Computed values

At the harmonic transition-state theory on rev-vdW-DF2 level, the elementary step CH3C(CH)O* + * → CH3C(C)O* + H* on RuAl(100) with Al termination (remark: this method missed its lab check on barriers) shows a log10(k_f/s⁻¹) at 200 °C of -0.9, a log10(k_f/s⁻¹) at 300 °C of 1.4, a log10(k_f/s⁻¹) at 400 °C of 3.1 and a log10 of the site-normalized backward rate constant in s⁻¹ at unit coverages, 300 °C of 3.3.
According to r2SCAN with semicore states, a Ga atom (bonded to 4 O at 1.83 to 1.88 Å) (the lower in coupling of 2 such) in amorphous In-Ga-Zn oxide (In:Ga:Zn = 2:3:1) (defect-free, quenched sample 5) (remark: such values missed their lab check; a learned potential made the glass) has a C_Q (e²qQ/h) of ⁷¹Ga of -16.2 MHz.
According to binary-encounter-Bethe (BEB) theory on G0W0 levels//ωB97X-D3(BJ), gaseous SeBr(NH2) (name: amidobromoselenium) (remark: not checked against measurements) has a total cross section for ionization by electron impact at 70 eV of 11.5 Å², a total cross section for ionization by electron impact at 100 eV of 10.8 Å², a total cross section for ionization by electron impact at 200 eV of 8.16 Å², a total cross section for ionization by electron impact at 500 eV of 4.60 Å² and a total cross section for ionization by electron impact at 1000 eV of 2.74 Å².
At the r2SCAN+rVV10 level, NaCl-type AlN with 25% Be and 25% Ge substitution on the cation sublattice (no applied stress, one SQS realization with cell contents Al24Be12Ge12N48) shows an ECN of Al of 5.9, an average first-shell bond length of Al of 2.016 Å, an ECN of Ge of 5.8, an average first-shell bond length of Ge of 1.995 Å, an ECN of Be of 3.0 and an average first-shell bond length of Be of 1.738 Å.
At the r2SCAN+rVV10 level, La:HfO2 in the non-polar Pbcn phase, with La on 6.25% of cation sites and compensating V_O on 1.56% of O sites (epitaxial constraint: polar phase (001), biaxial strain -1%, orientation of lowest energy for this phase, 1 SQS, Hf30La2O63) shows an ECN of La of 6.1, an average first-shell bond length of La of 2.387 Å, an ECN of Hf of 5.7, an average first-shell bond length of Hf of 2.082 Å, an ECN of O of 2.8 and an average first-shell bond length of O of 2.088 Å.
At the r²SCAN level, an O atom (bonded to 3 Ga; 2.39 Å from the defect) at interstitial H (charge +1; as a hydroxyl; nearest metals Ga at 2.3 Å, Ga at 2.6 Å, Ga at 2.7 Å, Ga at 2.7 Å and Ga at 2.9 Å) in glassy Ga2O3 (remark: not checked against measurements; a learned potential made the glass; without the cell's charged background, about 0.2 eV higher per unit of positive charge; with the core hole its sign may differ) shows an initial-state contribution to the O 1s binding energy shift from the average over O atoms in the defect-free film of -0.29 eV and a defect-induced initial-state shift in the O 1s binding energy of the same atom of 0.12 eV.
At the r²SCAN level, C_i–V_Ti in Ti5Si3 in P63/mcm (Ti vacancy at the 6g site) (remark: not checked against measurements; a lower pair with a displaced host atom isn't counted; probably only metastable against splitting into two defects) shows a formation energy relative to the most stable C site in the extreme Ti-rich limit, where a native defect has zero formation energy of 4.80 eV, a formation energy relative to the most stable C site in the extreme Si-rich limit, where a native defect has zero formation energy of 3.23 eV and an E_f − E_f,min for C sites at mid-range chemical potentials of 4.01 eV.
According to RPBE on rescaled rev-vdW-DF2 geometries, P in a subsurface interstitial site below the Si-terminated (021) surface of C49-TiSi2 (axes a < c < b, 1.2 P atoms/nm², most stable site 2.37 to 4.73 Å deep) (remark: the same calculation in rev-vdW-DF2 missed its lab check on pure metals; the real surface would probably be partly covered by its own adatoms; metastable, as a structure with a displaced host atom lies over 1 eV lower) has an energy change on absorbing one phosphorus atom from PH3 gas, leaving 3/2 H2 in the gas phase (negative if energy is released) of 4.63 eV and an E − E(P on surface) of 5.55 eV.
According to r2SCAN+rVV10, the reaction O-H* + AlCl3 → O-AlCl2* + HCl (first ligand exchange) on non-crystalline Ta2O5 with 4.7 surface OH per nm² (1.27 nm² supercell) (remark: one patch of a glass that a learned potential made) has a zero-point vibrational energy (ZPVE) correction to the TS energy, relative to the separated reactants of 0.03 eV and a change in the reaction energy on including ZPE, for separated reactants going to separated products of -0.08 eV.
At the r2SCAN+rVV10 level, the reaction Si-H* + Sn(iPr)(NMe2)3 → Si-Sn(iPr)(NMe2)2* + HNMe2 (ligand exchange on a hydrogen-ended surface) on Si(100)-2×1 fully terminated by H–Si–Si–H dimers (cell area 1.18 nm²) shows a ΔZPE (adsorbed reactants → transition state) of -0.04 eV, a ZPE contribution to the barrier height measured from the separated reactants of -0.03 eV, a zero-point correction to the adsorption energy of the unreacted molecule of 0.00 eV and a reaction zero-point energy change ΔZPE (infinitely separated reactants to infinitely separated products) of 0.09 eV.
According to RPBE, a Hf monomer on Au(111) (remark: the same calculation in r2SCAN+rVV10 missed its lab check on barriers; the adatom is metastable, as it's lower once it enters or rearranges the surface) has a lowest-barrier direction's hop activation energy of 0.052 eV and an activation energy for adatom exchange with a surface atom of 0.056 eV.
At the LC-ωPBE-D3(BJ)/SMD//B3LYP-D4 level, the breaking of the germanium-germanium bond in Ge(GeH3)(OH)2-GeH3 (a molecular model of germanium) by the HF2⁻ ion in water (3 added explicit waters, c(etchant) = 1 mol/L, along the associative path) (remark: this method missed its lab check; ωB97M-V's barriers for Ge and SiGe are far above those from measured etch rates) shows an overall free-energy barrier ΔG‡ (25 °C, largest climb from the reactants or any earlier minimum) of 133.1 kJ mol⁻¹ and a log10 of the Eyring rate constant per bond (s⁻¹) at 25 °C and 1 M etchant of -10.5.